PET-OMAD-S+D3(BJ) (machine-learned potential) run on ilmenite cadmium metastannate(11-20), film thickness 8.2 Å finished: surface energy per unit area = 1.5 J m⁻²